Hole transport in BiTeI [P3m1, No. 156] was studied in HSE06 + SOC, where its (PF/τ)_max (300 K, abs(S) ≥ 100 μV/K) equals 3.5 ×10¹⁰ W/(m K² s) and its (PF/τ)_max (600 K, abs(S) ≥ 100 μV/K) equals 20 ×10¹⁰ W/(m K² s).